DFT results

With HSE06, we obtain for O-site P in α-TeO2 (No. 92) (remark: this charge state isn't settled) a nearest-neighbour distance dNN of P (neighbour: O), charge 0 of 1.52 angstrom and a Δr(P) from the lattice site, q = 0 of 1.83 angstrom.